Calculated properties

Within transition-state theory on rev-vdW-DF2//r2SCAN+rVV10, the reaction HfCp(NMe2)3 → C11H22HfN3* + H* (by C-H scission; HfCp(NMe2)3 = (cyclopentadienyl)tris(dimethylamido)hafnium) at a full inhibitor layer of pyridine (bound by pyridine → C5H4N* + ½ H2; 4.7 per nm²) on bare Cu(111) (1.48 nm² cell, gas at 10 Pa) (remark: not checked against measurements; the inhibitors move aside, over an unknown barrier; with estimated vibrations) is found to have an Arrhenius activation energy of the reaction from the adsorbed state at 250 °C of 2.65 eV, a log10(k/s⁻¹) from the adsorbed state at 250 °C of -12.8 and a log10 γ (γ = reaction probability per collision) at 250 °C of -27.7. The reaction Ru(tmm)(CO)3 → Ru(tmm)(CO)2* + CO* (Ru(tmm)(CO)3 = tricarbonyl(trimethylenemethane)ruthenium) at a full inhibitor layer of butanal (bound by butanal → C4H7O* + ½ H2; 4.0 per nm²), less one molecule per cell, on bare W(110) surface (supercell area 1.48 nm², p_gas = 10 Pa) was studied in transition-state theory on optB88-vdW//r2SCAN+rVV10 (remark: not checked against measurements; from a constrained structure, not a true saddle; the inhibitors move aside, over an unknown barrier; the rate leaves out the wait in a deeper state, so may be far too fast; the top may be a constrained point on the way into the layer; with estimated vibrations), where its Arrhenius activation energy of the reaction from the adsorbed state at 250 °C equals 1.61 eV, its log10(k/s⁻¹) from the adsorbed state at 250 °C equals -2.0, its log10(k_rev/s⁻¹) at 250 °C equals -13.2 and its log10 γ (γ = reaction probability per collision) at 250 °C equals -11.2. Within transition-state theory on ωB97M-V//r2SCAN+rVV10, the reaction Hf(NMe2)4 → HfC8H24N4(H)* (in which the surface's O-H bond parts, with what it took from the surface in brackets; Hf(NMe2)4 = tetrakis(dimethylamido)hafnium) at a full inhibitor layer of hexanethiol (bound by HexSH + OH* → C6H13S* + H2O; 4.2 per nm²), less one molecule per cell, on amorphous HfO2 with 6.7 OH/nm² (supercell area 1.19 nm², p_gas = 10 Pa) (remark: not checked against measurements; from a constrained structure, not a true saddle; one patch of a glass that a learned potential made; the reference layer relaxed to a lower form; the top may be a constrained point on the way into the layer; with estimated vibrations) is found to have an Arrhenius activation energy of the reaction from the adsorbed state at 250 °C of 0.45 eV, a log10(k/s⁻¹) from the adsorbed state at 250 °C of 7.7, a log10(k_rev/s⁻¹) at 250 °C of 10.2 and a log10 of the forward rate per site in s⁻¹ at 250 °C, ignoring the reverse reaction of 0.4. The reaction Mo(CO)6 → Mo(CO)5* + CO* at a full inhibitor layer of CF3COOH (bound by CF3COOH → C2OF3* + O* + ½ H2; 3.9 per nm²) on bare Mo(110) (1.54 nm² cell, gas at 10 Pa) was studied in transition-state theory on optB88-vdW//r2SCAN+rVV10 (remark: not checked against measurements; from a constrained structure, not a true saddle; with estimated vibrations), where its Arrhenius activation energy of the reaction from the adsorbed state at 250 °C equals 1.14 eV, its log10(k/s⁻¹) from the adsorbed state at 250 °C equals -2.1, its log10(k_rev/s⁻¹) at 250 °C equals 6.1 and its log10 of the forward rate per site in s⁻¹ at 250 °C, ignoring the reverse reaction equals -8.2. The reaction HfCl4 → HfCl3* + Cl* at a full inhibitor layer of CF3COOH (bound by CF3COOH → C2O2F3* + ½ H2; 6.3 per nm²), less one molecule per cell, on bare Ru(0001) surface (supercell area 1.57 nm², p_gas = 10 Pa) was studied in transition-state theory on rev-vdW-DF2//r2SCAN+rVV10 (remark: not checked against measurements; from a constrained structure, not a true saddle; includes a rearrangement of the surface; the inhibitors move aside, over an unknown barrier; the top may be a constrained point on the way into the layer; with estimated vibrations), where its Arrhenius activation energy of the reaction from the adsorbed state at 250 °C equals 1.15 eV, its log10(k/s⁻¹) from the adsorbed state at 250 °C equals 1.9, its log10(k_rev/s⁻¹) at 250 °C equals -4.9 and its log10 γ (γ = reaction probability per collision) at 250 °C equals -13.2. The reaction PH2(tBu) → C4H10P* + H* (by P-H scission, with the H going to the surface's N, opening one of the surface's Si-N bonds; PH2(tBu) = (tert-butyl)phosphine) on amorphous Si3N4 with 4.3 NH2 and 4.3 NH per nm² (1.16 nm² cell, gas at 10 Pa) was studied in transition-state theory on optB88-vdW//r2SCAN+rVV10 (remark: r2SCAN+rVV10 missed its lab check on sticking probabilities; its edge-sharing tetrahedra may be unusually reactive; one patch of a glass that a learned potential made; the slab has a lower form), where its Arrhenius activation energy of the reaction from the adsorbed state at 250 °C equals 1.81 eV, its log10(k/s⁻¹) from the adsorbed state at 250 °C equals -6.0, its log10(k_rev/s⁻¹) at 250 °C equals 4.1 and its log10 of the forward rate per site in s⁻¹ at 250 °C, ignoring the reverse reaction equals -12.8. The reaction [C2H3O2]* + MoO2Br2 → Br* + [C2H3O2]MoO2Br* at a full inhibitor layer of acetic acid (bound by AcOH → C2H3O2* + ½ H2; 5.6 per nm²) on clean TiN(100) (supercell area 1.78 nm², p_gas = 10 Pa) was studied in transition-state theory on optB88-vdW//r2SCAN+rVV10 (remark: not checked against measurements; from a constrained structure, not a true saddle; the adsorbed precursor is ionized, so this holds only at about one per cell; the constraint may raise the top; with estimated vibrations), where its Arrhenius activation energy of the reaction from the adsorbed state at 400 °C equals 1.37 eV, its log10(k/s⁻¹) from the adsorbed state at 400 °C equals 0.9 and its log10 of the forward rate per site in s⁻¹ at 400 °C, ignoring the reverse reaction equals -6.8. Within transition-state theory on HSE06-D3(BJ)//r2SCAN+rVV10, the reaction O-H* + B2H6 → O-BH2* + BH3* + H2 (with further changes of bonds) on amorphous SiO2 with 4.1 OH per nm² (1.45 nm² cell, gas at 10 Pa) (remark: r2SCAN+rVV10 missed its lab check on sticking probabilities; one patch of a glass that a learned potential made; other bonds change too; the slab has a lower form) is found to have an Arrhenius activation energy of the reaction from the adsorbed state at 250 °C of 0.93 eV, a log10(k/s⁻¹) from the adsorbed state at 250 °C of 2.1, a log10(k_rev/s⁻¹) at 250 °C of 3.5 and a log10 γ (γ = reaction probability per collision) at 250 °C of -9.2.